DFT results

With r²SCAN, we obtain for tetragonal ScFe$_{4}$P$_{2}$ in P4$_{2}$/mnm, No. 136 (no spin) a shear modulus μ of 120 GPa and a Young's modulus E of 306 GPa. Calculations on Co2O3 in R-3c with r2SCAN+U (remark: with a line 96% as strong at 639 cm⁻¹) yield a Raman shift of the strongest line above 50 cm⁻¹ of 468 cm-1. With PBEsol+DMFT at 600 K with no U on the anions, paramagnetic, we obtain for trigonal MnTcI$_{6}$ in P312, No. 149 (double counting: following, kelvin: 600) an E$_{g}$ (DMFT, paramagnetic) of 1.1 eV, a max. long-lived local moment m$_{z}$ (DMFT, PM phase) of 4.8 Bohr magnetons and a highest DMFT-calculated instantaneous local moment along the quantization axis of 4.80 Bohr magnetons. Calculations on cubic La$_{2}$YbO$_{4}$ in Fd$\bar{3}$m, No. 227 with r²SCAN yield a magnetic moment of 0.00 μB per atom.